DFT results

r2SCAN predicts that AuGe (Pmma) has a mass per unit volume of 10.94 g/cc, a signed distance to the hull of all other phases (positive above) of 43 meV/atom, a cohesive energy Ec of 3.59 eV/atom and an electronic density of states at the Fermi level N(EF) of 0.18 per eV per atom.
r2SCAN+rVV10 predicts that PF3·2HF (P1, #1) has a magnetization M of 0.0 μ_B/atom.
Boltzmann equation in PET-MAD, on a structure that the potential relaxed and DFT didn't gives Sr6La2Al4O15 (Cc, #9) (temperature: 300) a MLIP-BTE ⟨κ_lat⟩ at 300 K of 0.99 W/m·K, a lattice thermal conductivity along the most conductive direction at 300 K from the Boltzmann transport equation with a machine-learned potential of 1.04 W/m·K, a min. principal κL (300 K, BTE, MLIP) of 0.94 W/m·K, a κL,max/κL,min at 300 K (MLIP, BTE) of 1.11, a κL,avg (300 K, isotopically pure, BTE, MLIP) of 0.99 W/m·K and an average phonon linewidth-to-frequency ratio at 300 K from the Boltzmann transport equation with a machine-learned interatomic potential of 5.19 %.
r2SCAN predicts that Cs3Cu2NbTe4I2 (I-42m, #121) has a magnetization M of 0.0 μ_B/atom.
r2SCAN gives MgNb6O16 (P1, #1) a ΔHf of -2.9 eV/atom.
PBEsol gives Ir2HfGa (Fm-3m, #225) (remark: the magnetic order is undecided) a largest atomic magnetic moment of 0.13 μ_B, a Js of 0.05 T, a modulus of the electron spin polarization P(EF) of 3 % and a FM stabilisation energy against the most favourable competing order of 1 meV per magnetic atom.
HSE06 gives Ta3O6N (Cm) a calculated smallest direct band-gap energy Eg,dir of 2.74 eV, a mass per unit volume of 7.88 g/cc and a signed distance to the hull of all other phases (positive above) of 14 meV/atom.
r2SCAN gives MnCo5Ge2 (P4/mmm, #123) a largest atomic magnetic moment of 3.34 μ_B, a Js of 1.30 T, a modulus of the electron spin polarization P(EF) of 7 % and a FM stabilisation energy against the most favourable competing order of 80 meV per magnetic atom.
r2SCANh predicts that Hf2(CN2)F6 (Cmmm, #65) has a ΔHf of -3.0 eV/atom.
r2SCAN predicts that TiMoRe2 (R3m, #160) has a magnetization M of 0.0 μ_B/atom.
r2SCAN+rVV10 predicts that BaKrF8 (P422, #89) has a ΔHf of -1.1 eV/atom.
HSE06 gives AcHO (R-3m, #166) a calculated energy band gap of 4.4 eV.